First-principles data

r2SCAN run on CaLuSi2 in Amm2 finished: transverse elastic wave velocity in the polycrystal = 3.299 km s⁻¹, Debye temperature from elastic constants = 390.0 K
PBEsol run on SrCd2InGe in I4mm, #107 finished: mean atomic volume = 24.6 Å³ per atom
rVV10 run on C18H12N6NiS4 in P-1, at 2 GPa (remark: without LO-TO splitting) finished: top zone-centre optical mode = 3274 cm⁻¹
TM run on HfTiNi2Si2 in R3m, -1% biaxial strain in the (0001) plane finished: orientationally averaged effective hole mass (harmonic average) = 0.891 m₀, energy difference ΔE with respect to the unstrained lattice = 3.735 meV/atom, avg. in-plane stress (+ = tension) = -3.525 GPa
HSE06 run on Pd5Al3 in Cmmm, #65 (remark: doubtful: it includes the strain energy of another functional's geometry) finished: E_form = -1.01 eV atom⁻¹
MACE-MPA-0 (machine-learned potential) run on SnCdZn5O7 in R3m, #160 (remark: without LO-TO splitting) finished: top zone-centre optical mode = 540 cm⁻¹
PBEsol run on BaAl2TiO6 in I-42m, #121 finished: mean atomic volume = 10.5 Å³ per atom
HSE06 run on manganese(III) sulfide in R-3c, #167 finished: electronic DOS in a window of about ±0.2 eV centered on the Fermi energy = 0.351 states/eV per atom, largest single-site spin moment (m_max) = 3.485 μ_B
MACE-MPA-0 (machine-learned potential) run on cadmium pyroniobate in C2/m, #12 finished: GH = 15.29 GPa, isotropic Young's modulus in the Voigt–Reuss–Hill (VRH) scheme = 42.78 GPa, νH = 0.399, longitudinal sound velocity vl (polycrystalline) = 4.343 km s⁻¹, transverse elastic wave velocity in the polycrystal = 1.780 km s⁻¹, Debye temperature from elastic constants = 236.3 K
N12 run on Co3RhNi2 in P3m1 (remark: doubtful: it includes the strain energy of another functional's geometry) finished: E_form = 0.07 eV atom⁻¹
optB88-vdW run on SnSeTe in C2/m, #12, at the lattice parameters of PtSeTe finished: electronic DOS in a window of about ±0.2 eV centered on the Fermi energy = 0.370 states/eV per atom
vdW-DF3-opt2 run on ditantalum boride in I4/mcm, #140 (remark: doubtful: it includes the strain energy of another functional's geometry) finished: E_form = -0.53 eV atom⁻¹
PET-OMAD-S (machine-learned potential) run on MgAu2Al in Fm-3m, #225 finished: longitudinal sound velocity vl (polycrystalline) = 3.501 km s⁻¹, transverse elastic wave velocity in the polycrystal = 1.484 km s⁻¹, Debye temperature from elastic constants = 196.3 K
LDA run on PtCu3 in Pm-3m finished: electronic DOS in a window of about ±0.2 eV centered on the Fermi energy = 0.464 states/eV per atom
mBEEF run on B2 rhodium aluminide in Pm-3m, #221, biaxial ε∥ = +0.75%, (001) plane finished: mean atomic volume = 13.1 Å³ per atom
r2SCAN run on La2Co2Sn in R-3m, #166 finished: electronic DOS in a window of about ±0.2 eV centered on the Fermi energy = 0.966 states/eV per atom